DFT results

Crystal & Symmetry & System & Method & Remark & Magnetic moment [μB/atom] \\
\hline
Mn₂NiO₉Sr₃ & No. 164 & - & HSE06 hybrid DFT & - & 0.41 \\
Co₈Fe & No. 139 & - & optPBE-vdW & - & 1.70 \\
GeHf₂Mn₃ & No. 194 & - & DFT (PBEsol) & - & 0.17 \\
Cu3Au-type Pt₃V(311) slab & - & d_slab = 7.0 Å & r2SCAN meta-GGA & - & 0.34 \\
Sr2RhCuO6 & - & (100) film, about 10 Å thick, with N for the outermost O & r2SCAN meta-GGA & - & 0.30 \\
Ni4Cu2Ag & Amm2 & - & r2SCAN meta-GGA & - & 0.36 \\
ClNiO₃Sr₂(100) slab & No. 129 & d_slab = 5.7 Å & HSE06 hybrid DFT & - & 0.16 \\
Co₃Ni₃Si₆Zr & No. 35 & - & DFT-LDA & doubtful: the smearing may have much effect on the result & 0.00 \\